Computed values

Compound, Space group, Functional, Remark, Result
Ag3FeF8, P1, r²SCAN+U, has imaginary modes, minimum phonon frequency (negative if imaginary) -16 cm⁻¹
Bi₃O₂S₃, "I4/mmm, tetragonal", r²SCAN+rVV10, has imaginary modes, minimum phonon frequency (negative if imaginary) -9 cm⁻¹; highest lattice vibrational frequency 528 cm⁻¹
RbK2GdCr2O8, C2, r²SCAN+U, has imaginary modes, minimum phonon frequency (negative if imaginary) -18 cm⁻¹; highest lattice vibrational frequency 984 cm⁻¹; highest zone-center longitudinal optical phonon frequency 977 cm⁻¹
HfTi2N4, Cmcm, r2SCAN, has imaginary modes, minimum phonon frequency (negative if imaginary) -30 cm⁻¹
O₄Se₄TiY₄, "C2/m, monoclinic", r2SCAN, has imaginary modes, minimum phonon frequency (negative if imaginary) -116 cm⁻¹; highest lattice vibrational frequency 640 cm⁻¹; highest zone-center longitudinal optical phonon frequency 640 cm⁻¹
Ca2VN3, Cmc21, r2SCAN, has imaginary modes, minimum phonon frequency (negative if imaginary) -51 cm⁻¹; highest lattice vibrational frequency 887 cm⁻¹; highest zone-center longitudinal optical phonon frequency 887 cm⁻¹
O₅Sc₂Sr₂, "P4/mmm, tetragonal", r2SCAN, has imaginary modes, minimum phonon frequency (negative if imaginary) -125 cm⁻¹; highest lattice vibrational frequency 844 cm⁻¹; highest zone-center longitudinal optical phonon frequency 843 cm⁻¹
MgTiMoO6, P42nm, r2SCAN, has imaginary modes, minimum phonon frequency (negative if imaginary) -187 cm⁻¹; highest lattice vibrational frequency 865 cm⁻¹